Simulation summary

At the HSE06 level, In$_{8}$Cr(PF$_{6}$)$_{7}$F$_{6}$ in P1 shows a computed E$_{gap}$ of 1.98 eV. According to r²SCAN, the (100) surface of calcium aluminum oxide (Ca$_{3}$AlO) in Pm$\bar{3}$m (remark: on the Ca2O side of (100), N next to Ca, H to O) has a dissociative chemisorption energy of NH$_{3}$ with fragments on neighbouring sites at the r²SCAN level of -0.38 eV. At the r2SCAN+rVV10 level, the (061) surface of hafnium zirconium nitride (Hf$_{6}$Zr$_{3}$N) in Cmc2$_{1}$ shows a γ$_{surf}$ of 2.20 J/m2. According to r²SCAN, the (101) surface of calcium palladium arsenide (CaPdAs) in Pnma has a work function Φ of 2.85 eV. At the HSE06 level, rocksalt SrO in Fm$\bar{3}$m shows a computed E$_{gap}$ of 4.79 eV. In the lab, SrO (Fm-3m) shows a band gap of 5.7 eV. At the r²SCAN level, Ir5Pt in P4/mmm shows a density ρ of 22.23 g/cm3, a decomposition energy ΔE$_{d}$ (compound minus competing phases) of 30 meV per atom, an atomisation energy per atom of 6.85 eV per atom and an electronic DOS g(E$_{F}$) of 1.02 per eV per atom. According to r²SCAN, the Zr-Cu-Sn compound ZrCuSn in Pnma has a magnetic moment per atom of 0.00 μB/atom. According to r2SCAN+rVV10, ScGeTe$_{3}$ in P$\bar{3}$1m has an atomic volume of 31.1 Å^3/atom.